an O vacancy with added N near the interface of amorphous Al2O3 on bixbyite In2O3(001) (5.2 Å into the amorphous Al2O3 from interface 1) was studied in r2SCAN (remark: one site in one model; one charge is only metastable; includes a wider rearrangement of the stack; the same calculation in HSE06 missed its lab check), where its E(+2/+1) − EV in bixbyite In2O3 equals 2.32 eV and its E(+2/-1) − EV in bixbyite In2O3 equals 1.68 eV.

A top Hf atom (originally bonded to 4 O and 3 Cl) carrying 1 CH3CN on Cl-terminated (-111) surface of monoclinic HfO2 with 9.2 Cl atoms per nm² (1.31 nm^2 surface supercell) was studied in r²SCAN+rVV10 (remark: includes the strain of a crowded layer), where its Bader partial charge on the hafnium atom equals 2.52 e, its combined Bader charge of the ligands equals 0.07 e, its outward displacement of the Hf atom equals 3.75 angstrom, its d_min(Hf–surface) equals 2.43 angstrom and its Nb(Hf–surface), remaining equals 3.

The reaction O-H* + Ru(EtCp)2 → O-Ru(EtCp)* + EtCpH (Ru(EtCp)2 = bis(ethylcyclopentadienyl)ruthenium) at a full inhibitor layer of acetic acid (bound by AcOH + OH* → C2H3O2* + H2O; 3.4 per nm²), less one molecule per cell, on a-SiO2 slab with 4.1 surface OH per nm² (1.45 nm² supercell, gas pressure 10 Pa) was studied in transition-state theory on rev-vdW-DF2//r²SCAN+rVV10 (remark: not checked against measurements; one patch of a glass that a learned potential made; the slab has a lower form; with estimated vibrations), where its base-10 logarithm of the per-site net rate in s⁻¹ at 150 °C, assuming no competing reactions equals -19.3, its base-10 logarithm of the per-site net rate in s⁻¹ at 250 °C, assuming no competing reactions equals -16.0 and its base-10 logarithm of the per-site net rate in s⁻¹ at 350 °C, assuming no competing reactions equals -13.9.

An O atom (neighbours Ga at 1.83 Å (which has 3 O), In at 2.22 Å (5 O), In at 2.26 Å (6 O); 3.17 Å from the defect) at an O vacancy (charge +1; the missing O was bonded to 2 Ga and 1 Zn; nearest metals Ga at 1.8 Å, Ga at 1.8 Å, Zn at 2.7 Å, Ga at 3.5 Å and Zn at 3.5 Å) in amorphous InGaZnO_x (In/Ga/Zn molar ratio 2/3/1) was studied in HSE06 on r²SCAN geometries (remark: not checked against measurements; a learned potential made the glass; this form is never the stable one in HSE06), where its isotropic hyperfine interaction constant of the ¹⁷O nucleus equals -25.1 MHz, its smallest-magnitude ¹⁷O A-tensor principal component equals 0.3 MHz, its ¹⁷O hyperfine principal value (intermediate in magnitude) equals -0.7 MHz and its principal ¹⁷O HFCC (largest in magnitude) equals -75.0 MHz.

Within r²SCAN+rVV10, t-phase HfO2 (space group P42/nmc) with 6.25 cation% Y and 6.25 cation% Ta (zero stress, one Hf28Y2Ta2O64 special quasirandom structure (SQS)) (remark: not checked against measurements; the tetragonal cell is distorted, and is tetragonal only on average) is found to have a shortest pseudocubic lattice parameter of 5.070 angstrom, a middle pseudocubic lattice parameter of 5.072 angstrom and a longest pseudocubic lattice constant of 5.186 angstrom.

A surface N atom (bonded to 4 Al; 2.5 Å below the surface's top heavy atom; one of 5 alike) of partially F-terminated AlN(0001) (three F to every four top Al atoms) was studied in r²SCAN+rVV10 (remark: the slab has an unscreened polarization field), where its d_min(N–Al) equals 1.82 angstrom and its distance from N to its farthest bonded Al neighbor equals 1.87 angstrom.

Within r²SCAN-D4/SMD//B3LYP-D4, the wet-etch reaction in which aqueous NH2O⁻ breaks the Si-Si bond of silicon modeled as a Si(SiH3)(OH)2-SiH3 cluster (3 additional explicit H₂O, etchant at 1 mol L⁻¹, associative reaction path) (remark: this method missed its lab check) is found to have a Gibbs energy change ΔG for forming the prereaction complex from the separated reactants at 25 °C of -32.0 kJ mol⁻¹, a free energy of the Si–O bond-forming transition state TS1 relative to the isolated reactants at 25 °C of 4.0 kJ mol⁻¹, a ΔG for forming the first intermediate, an adduct, from the separate reactants at 25 °C of -3.7 kJ mol⁻¹, a ΔG‡ of TS2 (Si–Si scission, 25 °C) measured from the separated reactants of 2.5 kJ mol⁻¹, a Gibbs free energy of the second intermediate (bond cleaved, new group on the central atom) relative to the separated reactants at 25 °C of -19.3 kJ mol⁻¹ and a Gibbs free energy of TS3 (H transfer) relative to the separated reactants at 25 °C of -23.1 kJ mol⁻¹.

Within HISS, a Si dangling bond (backed by three O) near the interface of SiO2 on the polar faces of 4H-SiC (4.6 Å into the amorphous SiO2 from interface 1, the Si face, (0001), of 4H-SiC against SiO2, total charge 0, reaction: Si-Cl + H2O → Si-OH + HCl) (remark: one path at one site in one model; the bonds that change differ from those named; an end point may not be fully relaxed; not checked against measurements) is found to have an energy of the initial state with respect to a lone neutral passivated site and a free H2O molecule of -0.11 eV and an E(TS) w.r.t. isolated passivated site (q = 0) + gas-phase H2O of 1.30 eV.

The reaction BH3(g) → BH2* + H* (dissociative adsorption) at the two atoms of one dimer (bare Ge and bare Ge) on bare Ge0.875Sn0.125(001)-2×1 surface, epitaxially strained to germanium (−1.9%) (periodic surface cell, 2.56 nm²) was studied in r²SCAN+rVV10 (remark: not checked against measurements; one random arrangement of the alloy; other bonds change too), where its reaction energy relative to the separated reactants equals -1.44 eV.

gaseous BH(OSiMe3) (name: hydrido(trimethylsiloxo)boron) was studied in ωB97M-V//ωB97X-D3(BJ) (remark: not checked against measurements), where its adiabatic ionisation energy equals 5.49 eV.

Within a mean-field microkinetic model on optB88-vdW//rev-vdW-DF2 (worse than guessing on published processes), thermal ALD of Al3Ta on Al-terminated Al3Ta(110) from Ta((CH3)3CN)(N(CH3)2)3, then Al(CH3)3, then H2 (doses: 10 Pa for 2 s then 100 Pa for 10 s then 100 Pa for 10 s, with 5 s purges) (remark: this model missed its lab check; growth from the precursor alone may be false; the model has no sink for the precursor's carbon, so any that stays limits growth; the cycles deposit an excess of the co-reactant's metal, with solid C favoured; the co-reactant alone keeps depositing its own metal; the precursor alone deposits more if its residues can form a compound) is found to have a net areal density of Al atoms added per cycle at 400 °C of 2.8 atoms/nm² and a net areal density of Ta atoms added per cycle at 400 °C of 0.00 atoms/nm².

Within ωB97M-V//ωB97X-D3(BJ), the gas-phase electron-impact dissociative ionization SiFBrI2 + e⁻ → Br⁺ + SiFI2 + 2e⁻ (remark: not checked against measurements) is found to have a 0 K thermochemical limit for the reaction of 15.49 eV.

θ-TaN(0001), with a full layer of NH in the places of the next N was studied in rev-vdW-DF2 (remark: an idealized termination), where its E_vac − EF equals 3.18 eV.

the gas-phase reaction Sn(tBu)(NMe2)3 + H2O → Sn(NMe2)3(OH) + isobutane was studied in ωB97M-V//PBE0-D3(BJ) (remark: not checked against measurements), where its reaction enthalpy at 298 K equals -49.6 kJ mol⁻¹, its reaction Gibbs energy, ΔrG, at T = 298 K and p = 1 bar equals -61 kJ mol⁻¹, its reaction Gibbs energy, ΔrG, at T = 500 K and p = 1 bar equals -69 kJ mol⁻¹ and its reaction Gibbs energy, ΔrG, at T = 700 K and p = 1 bar equals -77 kJ mol⁻¹.

A Zn atom (with a share of the trapped electrons; neighbours O at 1.98, 2.12 and 2.14 Å; nearest metal Zn at 2.57 Å; 1.67 Å from the defect) at an O vacancy (charge 0; the missing O was bonded to 1 In and 2 Zn; nearest metals Zn at 1.7 Å, Zn at 1.7 Å, In at 2.5 Å, Ga at 3.6 Å and Zn at 3.6 Å) in a-InGaZnO4 cooled at a rate of 270 × 10¹² K/s was studied in r2SCAN (remark: a learned potential made the glass), where its change in atomic-sphere s occupancy Δns (same atom, with the defect minus without) equals 0.06.

a Si dangling bond (backed by two Ge and one O) with Al in place of the Si near the interface of HfO2/SiO2 on Si0.75Ge0.25(001) strained to Si (0.4 Å into Si0.75Ge0.25 from interface 4, the lower-side (001) Si0.75Ge0.25–SiO2 interface) was studied in HISS (remark: one site in one model; shallow levels aren't counted), where its thermodynamically stable charge state for all Fermi levels in the Si0.75Ge0.25 gap equals 0.00 e.

Reacted TaCl5 (split into Cl3Ta (on Mo) and 2 × Cl (on Mo)) on clean Mo(110) (adsorbed at an areal density of 0.89/nm²) was studied in r²SCAN on r²SCAN+rVV10 geometries (remark: other products may be lower), where its work function Φ of the adsorbate/substrate system equals 4.64 eV.

Within RPBE ΔSCF on r²SCAN+rVV10 geometries, a surface Ru atom (bonded to 6 Al and 4 Ru, and to C and Pt of the adsorbate; 0.2 Å above the adsorbate-free surface's top heavy atom) beside reacted Pt(MeCp)Me3 (split into C8H12Pt (on Al and Ru), CH3 (on Al and Ru) and H (on Ru)) on bare (110) face of RuAl (adsorbed at an areal density of 1.00/nm²) (remark: its lab check passed, but had no case like this; its calibration, in a metal, may not carry over; other products may be lower) is found to have a BE(Ru 3d5/2) relative to the Fermi edge with single-line experimental calibration of 279.01 eV.

SiH2(NEt2)2 adsorbed on Ru(0001), with a full layer of H in fcc hollows (coverage 0.63 per nm², reacted: SiC8H23N2 (with H from the surface, on Ru)) was studied in r²SCAN+rVV10 (remark: not checked against measurements; other products may be lower), where its energy change on reactive adsorption of the gas-phase molecule (negative if exothermic) equals -1.39 eV.

An H atom (neighbours Ga at 1.56 Å (which has 3 O), Ga at 2.13 Å (4 O); nearest O at 2.38 and 2.65 Å) at interstitial H (charge -1; as H on metal; nearest metals Ga at 1.6 Å, Ga at 2.1 Å, Ga at 2.9 Å, Zn at 3.1 Å and Zn at 3.2 Å) in amorphous Ga-Zn oxide (Ga:Zn = 2:1) was studied in HSE06 on r²SCAN geometries (remark: such values missed their lab check, which had only other elements; a learned potential made the glass; usually not the lowest form at this charge; includes a lasting rearrangement of the glass), where its ²H QCC (C_Q) equals 0.088 MHz and its asymmetry parameter η of the electric field gradient tensor equals 0.09.

a 4-layer stack of BN in Ab Ca Ac Cb stacking (atomic planes listed from the bottom, A/B/C for anions and a/b/c for cations) was studied in optB86b-vdW (remark: not checked against measurements), where its absolute VBM position (referenced to the vacuum above) equals -5.884 eV and its conduction band edge with respect to the vacuum level above the slab equals -1.562 eV.

A Zn atom (bonded to 5 O; to 4 O without the defect; 2.26 Å from the defect) at interstitial H (charge -1; as a hydroxyl; nearest metals Zn at 2.3 Å, Ga at 2.4 Å, Zn at 2.9 Å, In at 2.9 Å and Ga at 3.0 Å) in amorphous InGaZnO_x (In/Ga/Zn molar ratio 1/2/1) was studied in HSE06 on r²SCAN geometries (remark: such values missed their lab check; a learned potential made the glass; metals trap two of the electrons, and in HSE06 such forms are almost never as stable as charge +1; includes a lasting rearrangement of the glass), where its ⁶⁷Zn C_Q equals 32.7 MHz.

the gas-phase reaction HfCl(NH2)3 → HfCl(NH2)2 + NH2 was studied in a collision-limit estimate on r²SCAN-D4//PBE0-D3(BJ) (remark: not checked against measurements), where its upper-limit estimate of log10(k∞ / s⁻¹) at T = 200 °C equals -28.4, its upper-limit estimate of log10(k∞ / s⁻¹) at T = 300 °C equals -20.3 and its upper-limit estimate of log10(k∞ / s⁻¹) at T = 400 °C equals -14.6.

Within r²SCAN+rVV10//rev-vdW-DF2, the elementary step O2* → 2 O* on IrAl(110) with mixed Al/Ir termination (remark: the same calculation in rev-vdW-DF2 missed its lab check; it probably has a faster way to split; the saddle is mainly another motion than the bond's breaking) is found to have an Ea from the adsorbed reactant of 0.10 eV and a transition-state energy referenced to the vapor-phase reactant of -1.10 eV.